DFT-HSE06 predicts that orthorhombic HfVW$_{2}$ in Cmmm has a volume per atom of 16.3 Å3/atom.
HISS predicts that monoclinic FeCo$_{3}$Pd$_{2}$ in P2/m (remark: doubtful: the cell isn't fully relaxed) has a volume per atom of 13.8 Å3/atom.
DFT-r2SCAN predicts that orthorhombic InGa$_{2}$P$_{3}$ in C222 has a volume per atom of 22.0 Å3/atom.
mBEEF predicts that monoclinic Ag$_{2}$GaAl$_{2}$ in P2/m has a volume per atom of 18.1 Å3/atom.
vdW-DF3-opt2 predicts that P8SeS3 in Cm has a volume per atom of 19.9 Å3/atom.
SCAN+rVV10 gives 1T-HfSe2 in P-3m1 (+0.5% uniaxial strain along [0001]) a volume per atom of 25.1 Å3/atom.
DFT (LDA) predicts that hexagonal ZrNiSb in P6$_{3}$mc has a volume per atom of 17.4 Å3/atom.
TPSS predicts that tetragonal NbPt in P4/mmm has a volume per atom of 16.2 Å3/atom.